Computed values

| compound | space group | case | functional | remark | result |
|---|---|---|---|---|---|
| NaAuF4 | I4/mcm | - | DFT (PBE) | doubtful | hole mass (harmonic mean over directions) 2.434 m_e |
| monoclinic Sn₂Ge₃S₂Te₃ | Cm, No. 8 | ε_[010] = -2.4%, uniaxial | DFT (r2SCAN) | - | volume 27.1 Å³ per atom |
| CdPbBr₄ | - | 2D form | WC | - | electron effective mass 0.54 electron masses |
| tetragonal TlAuCs₂I₆ | P4/mmm, No. 123 | 2 GPa | DFT (PBE) | - | volume 41.0 Å³ per atom |